amorphous InGaZnO$_{4}$, In atom (bonded to 5 O; 2.57 Å from the defect) at interstitial H (charge -1; as H on metal; nearest metals In at 1.7 Å, Ga at 2.4 Å, In at 2.6 Å, In at 3.1 Å and In at 3.2 Å)
functional: LAK on r²SCAN geometries
remark: such values missed their lab check, which had only other elements; a learned potential made the glass; usually not the lowest form at this charge
nuclear quadrupole interaction constant C_Q(¹¹⁵In): -209 MHz